DFT (r2SCAN) gives BaAgIn (Pnma, no. 62) a nearest-neighbour bond length d(Ag–In) of 2.90 angstrom and a nearest-neighbour bond length d(Ba–Ag) of 3.34 angstrom. DFT (r2SCAN) gives RhPt3Sn (Cmcm, no. 63) a magnetic moment on the rhodium atom of 0.38 Bohr magnetons. DFT (r2SCAN) predicts that CoPt3 (P4/mmm) has a computed energy band gap of 0.00 eV. hybrid DFT (HSE06) predicts that C6H5AgN2O2S (P2_12_12_1, no. 19) has a computed energy band gap of 3.40 eV. r2SCAN+rVV10 gives Tl8Br4Cl3F (C2/m, no. 12) an E_form of -1.11 eV/atom. DFT (r2SCAN) gives Cs3KHg2H8 (P-3m1) an electron effective mass m* of 0.45 m_e. DFT (r2SCAN) gives FeCo2Al3 (P4/mmm, no. 123) a 3d orbital population per Fe atom (occupied states) of 6.9, a centroid of the occupied Fe 3d PDOS (E_F = 0) of -2.21 eV, a 3d orbital population per Co atom (occupied states) of 8.1, a centroid of the occupied Co 3d PDOS (E_F = 0) of -2.04 eV, a 3p orbital population per Al atom (occupied states) of 2.4 and a centroid of the occupied Al 3p PDOS (E_F = 0) of -4.30 eV. r2SCAN+rVV10 gives RaSr2Po3 (P-3m1, no. 164) a nearest-neighbour bond length d(Sr–Po) of 3.43 angstrom and a nearest-neighbour bond length d(Ra–Po) of 3.62 angstrom. r2SCAN+U gives NiGaBO4 (Cmcm, no. 63) a hole effective mass along [001] of 1.5 m_e, a hole eff. mass (a direction) of 2.2 m_e and a hole effective mass along b of 3.5 m_e. DFT (r2SCAN) gives Ti4MnN2 (Cmcm, no. 63) a shear modulus G of 131 GPa, an elastic modulus of 314 GPa, a Poisson's ratio ν of 0.20, a density of 5.43 g/cm^3, a bulk modulus B of 174 GPa and an A^U of 0.07. DFT (r2SCAN) gives In5Sn (C2/m, no. 12) a 5p orbital population per Sn atom (occupied states) of 2.4 and a centroid of the occupied Sn 5p PDOS (E_F = 0) of -2.92 eV. DFT (r2SCAN) gives La3Co2Sn4 (C2/m) a 5s orbital population per Sn atom (occupied states) of 1.4, a centroid of the occupied Sn 5s PDOS (E_F = 0) of -7.48 eV, a 5p orbital population per Sn atom (occupied states) of 2.9 and a centroid of the occupied Sn 5p PDOS (E_F = 0) of -2.32 eV.